Calculated properties

NaLi3Cu4O4 [Imm2, No. 44] by GGA-PBEsol → Na–neighbour distance averaged over the 4 closest atoms 2.193 Å